DFT results

| formula | symmetry | method | remark | mixing energy relative to TiNb4C4 and TiTa4C4 in the I4/m structure [meV per atom] |
|---|---|---|---|---|
| monoclinic TiTaNb3C4 | Cm, no. 8 | OFR2 | doubtful: it includes the strain energy of another functional's geometry | -1.706 |